Calculated properties

## interface between Au(001) and LaScO3(001)
r2SCAN+rVV10 results
film–substrate separation: 2.23 Å

## interface between Ni(001) and YOF(0001)
r2SCAN+rVV10 results
film–substrate separation: 2.09 Å

## Pd(111) on Ta2O5(111) (B-type pentoxide structure)
r2SCAN+rVV10 results
film–substrate separation: 1.87 Å

## interface between Zn(0001) and KBr(110)
r2SCAN+rVV10 results
film–substrate separation: 3.12 Å

## Rh(111) on LiGaO2(010) (β-NaFeO2 structure)
r2SCAN+rVV10 results
film–substrate separation: 1.86 Å

## interface between Rh(111) and bixbyite-structured In2O3(110)
r2SCAN+rVV10 results
film–substrate separation: 1.78 Å

## interface between Pd(111) and MgTiO3(0001)
r2SCAN+rVV10 results
film–substrate separation: 2.16 Å

## Au(111) on BaO(001) (rock salt structure)
r2SCAN+rVV10 results
film–substrate separation: 2.92 Å